First-principles data

wurtzite AlN (P6$_{3}$mc), complex formed by a S dopant on a N site and a Zr dopant on an Al site, charge +1, spin 1/2, about Cs symmetry, nucleus: N with 3 Al at 1.85 to 1.87 Å and 1 Zr at 2.13 Å, 2.13 Å from the atom with the most spin; HSE06 hybrid DFT; isotropic ¹⁴N hyperfine coupling a: -0.86 MHz; axial ¹⁴N hyperfine coupling b (A∥ = a + 2b): 2.26 MHz; quadrupole coupling eQVzz/h of ¹⁴N: -0.66 MHz; field-gradient asymmetry η: 0.47; net spin on the atom (in its Voronoi cell): 0.054 electrons; net p spin on the atom (in its PAW sphere): 0.016 electrons